Computed values

Within r2SCAN meta-GGA, AgCrF6Li2 (P21/c, monoclinic) is found to have a magnetic moment of 0.30 μB per atom. A sheet of CrCl3 (+3% biaxial strain in its plane) was studied in GGA-PBEsol, where its magnetic moment equals 0.75 μB per atom. Within WC, CuIr2Ni (I4/mmm, tetragonal) (with the lattice vectors of Co2NiCu) is found to have a magnetic moment of 0.00 μB per atom. Within optB88-vdW, HfO6Pb2Ru (P4/mmm, tetragonal) is found to have a magnetic moment of 0.14 μB per atom.